DFT results

aminated m-HfO2(001) (3.8 μ-NH2 nm⁻², 3.8 μ-OH nm⁻²), C atom (in C5H7O2; bonded to O and 2 C; one of 2 alike) of reacted acetylacetone (enol) (split into C5H7O2 (on Hf) and H (on N)), surface concentration Γ = 0.95 nm⁻² by HSE06 ΔSCF on r²SCAN+rVV10 geometries (remark: not checked against measurements; the surface is metastable, as it has a lower form; other products may be lower; less sure, as electrons probably drifted into a level that the hole pulls down) => ΔBE of C 1s with respect to C bonded to O and 2 C in isolated acetylacetone (C-O 1.25 Å, C-C 1.43 to 1.50 Å) -0.93 eV
4H-SiC [P63mc, hexagonal], substitutional vanadium on the Si site adjacent to substitutional Sc on the Si site, 4H polytype, charge 0, on the Si site with 4 C at 1.88 to 1.89 Å and the Si site with 4 C at 1.89 to 1.90 Å, atom: C with 1 V at 1.83 Å, 2 Si at 1.87 Å and 1 Sc at 2.15 Å, 1.8 Å from the defect by r²SCAN ΔSCF (remark: such values missed their lab check) => C 1s core-level shift relative to the same site in the perfect crystal -0.45 eV, C 1s BE shift referenced to the mean over C sites in the pristine host -0.47 eV, initial-state contribution to the C 1s core-level shift relative to the same site in the perfect crystal -0.04 eV, final-state term of the C 1s CLS (referenced to the equivalent site in the defect-free bulk) -0.41 eV
bare MgO (100) substrate, C atom (bonded to 3 H and N; one of 8 alike) of intact adsorbed Zr(NMe2)4, surface concentration Γ = 0.71 nm⁻² by r²SCAN ΔSCF on r²SCAN+rVV10 geometries (remark: not checked against measurements) => core-electron binding-energy shift, C 1s, relative to C bonded to 3 H and N in Zr(NMe2)4 gas, averaged over 8 such sites -0.83 eV, initial-state part of the C 1s shift (relative to C bonded to 3 H and N in gaseous Zr(NMe2)4, a mean over 8 such atoms) 0.07 eV, C 1s CLS, final-state part, vs. C bonded to 3 H and N in Zr(NMe2)4(g), 8-atom average of such atoms -0.90 eV
clean Mo(110), C atom (bonded to 3 H and N; one of 4 alike) of intact adsorbed W(NtBu)2(NMe2)2, surface concentration Γ = 0.65 nm⁻² by r²SCAN ΔSCF on r²SCAN+rVV10 geometries (remark: not checked against measurements; partly dissociated, with a bond stretched by over 18%; at best metastable, as a reacted form is lower) => core-level C 1s binding-energy shift (relative to C bonded to 3 H and N in gaseous W(NtBu)2(NMe2)2, after adding the adsorbate-free surface's work function) -0.95 eV, initial-state part of the C 1s shift (relative to C bonded to 3 H and N in gaseous W(NtBu)2(NMe2)2, after adding the adsorbate-free surface's work function) 1.35 eV, final-state (screening) part of the C 1s shift (relative to C bonded to 3 H and N in gaseous W(NtBu)2(NMe2)2, after adding the adsorbate-free surface's work function) -2.30 eV
bare Pt(111), C atom (bonded to H and 2 C, and to Pt of the surface; one of 3 alike) of intact adsorbed pyridine, coverage 0.94 per nm² by r²SCAN ΔSCF on r²SCAN+rVV10 geometries (remark: not checked against measurements) => core-level C 1s binding-energy shift (relative to C bonded to H and 2 C in gaseous pyridine, a mean over 3 such atoms, after adding the adsorbate-free surface's work function) -0.69 eV, initial-state part of the C 1s shift (relative to C bonded to H and 2 C in gaseous pyridine, a mean over 3 such atoms, after adding the adsorbate-free surface's work function) 2.31 eV, final-state (screening) part of the C 1s shift (relative to C bonded to H and 2 C in gaseous pyridine, a mean over 3 such atoms, after adding the adsorbate-free surface's work function) -3.00 eV
(101) face of alpha-cristobalite SiO2 carrying 4.9 hydroxyls per square nanometre as single silanols, C atom (in C8H11O2Si; bonded to 3 H and O; one of 2 alike) of the adsorbed product of the step O-H* + SiPh(OMe)3 → O-SiPh(OMe)2* + MeOH, surface concentration Γ = 0.61 nm⁻² by HSE06 ΔSCF on r²SCAN+rVV10 geometries (remark: not checked against measurements; the product may have lower forms) => C 1s core-level shift referenced to C with 3 H neighbours and one O neighbour in SiPh(OMe)3 vapour 0.07 eV
bare W(110), C atom (in C5H13O2Si; bonded to 2 H and 2 C) of reacted Si(nPr)(OMe)3 (split into C5H13O2Si (on W) and CH3O (on W)), coverage 0.67 per nm² by RPBE ΔSCF on r²SCAN+rVV10 geometries (remark: not checked against measurements; other products may be lower; a charge-transfer final state, so the main line may lie higher) => core-level C 1s binding-energy shift (relative to C bonded to 2 H and 2 C in gaseous Si(nPr)(OMe)3, after adding the adsorbate-free surface's work function) -0.82 eV
bare GaAs (110) substrate, C atom (bonded to H and 2 O) of intact adsorbed HCOOH, surface concentration Γ = 0.74 nm⁻² by HSE06 ΔSCF on r²SCAN+rVV10 geometries (remark: not checked against measurements; less sure, as electrons probably drifted into a level that the hole pulls down) => ΔBE(C 1s) vs. C bonded to H and 2 O in HCOOH(g) -2.00 eV